Q: What does DFT-LDA give for Ge-substituted rutile TiO2 (2 Ge_Ti per 8-f.u. cell) (one special quasirandom structure, stress-free) (remark: not checked against measurements)?
A: The reaction energy for formation from 0.75 TiO2 (rutile) + 0.25 GeO2 (rutile) is 62.9 meV per formula unit.

Task: estimate the DFT-LDA result for a periodic stack of TiO2 and GeO2 (001) layers sharing one rutile lattice (repeating sequence of 3 then 1 cation planes, unstressed cell) (remark: not checked against measurements).
Answer: reaction energy for formation from 0.75 TiO2 (rutile) + 0.25 GeO2 (rutile) 63.9 meV per formula unit